DFT results

wurtzite GaN (space group P6_3mc), Fe_{Ga} center, charge 0, spin 5/2, about C3v symmetry, nucleus: Ga with 4 N at 1.94 to 1.95 Å, 3.18 Å from the atom with the most spin, mean of 3 alike | PBEsol on HSE06 geometries | e²qQ/h for ⁶⁹Ga: 3.77 MHz | Voronoi spin population of the atom: 0.013 electrons
InGaZnO4 (space group P2/m), Li_{Zn} center, Ga and Zn ordered in rows, charge 0, spin 1/2, about C1 symmetry, nucleus: Ga with 5 O at 1.87 to 2.12 Å, 1.91 Å from the atom with the most spin | PBEsol on HSE06 geometries (remark: the sign means little, as η is near 1) | e²qQ/h for ⁶⁹Ga: -8.39 MHz
monoclinic Ga2O3, V_{Ga} center, charge 0, spin 1/2, on the Ga site with 4 O at a mean 1.84 Å, about C1 symmetry, nucleus: Ga with 6 O at 1.92 to 2.20 Å, 2.2 Å from the atom with the most spin | DD-PBE0 on HSE06 geometries (remark: this charge is never the stable one; the sign means little, as η is near 1) | e²qQ/h for ⁶⁹Ga: -19.9 MHz